DFT results

With r2SCAN, we obtain for Cu5Hg2BeGe2Te10 [I-42m] a bulk modulus of 53 GPa.
With r2SCAN, we obtain for hexagonal intermetallic Pr7Ni3 [P63mc, no. 186] (remark: 4f levels left out) a calculated band gap of 0.0 eV.
With HSE06+D3, we obtain for SiTe2 [P21/c] an energy of formation of -0.1 eV per atom.
With r2SCAN, we obtain for monoclinic Zr28Ti8In8Pb6SnC20Bi6 [Cm, no. 8] (no spin) a calculated band gap of 0.0 eV.
With HSE06, we obtain for monoclinic BiSb2O6 [C2/c, no. 15] a calculated least direct gap of 3.67 eV.
Calculations on a hexagonal intermetallic CaCu3Al2(11-20) slab [P6/mmm, no. 191] with the study of adsorption in HSE06+D4 (starting from r²SCAN's structures) yield an adsorption energy of H by HSE06+D4 of -0.44 eV, an adsorption energy of N by HSE06+D4 of -1.07 eV and an adsorption energy of H less that of N by HSE06+D4 of 0.63 eV.
With r2SCAN, we obtain for trigonal CaMg2Cl6 (calcium magnesium chloride) [P-31m, no. 162] a shear modulus of 19 GPa and a Young's modulus of 50 GPa.
Calculations on cubic Ga4Si3P3N13 [P-43n, no. 218] with r²SCAN, with faces that a learned potential relaxed and DFT didn't yield a formation energy of a 5 nm particle, from slabs that a learned potential relaxed and DFT didn't of -0.563 eV per atom.